compound  symmetry  theory  energy above the convex hull of competing phases [meV atom⁻¹]
CuAlSnGeN₄  I-4, #82  DFT (r2SCAN)  117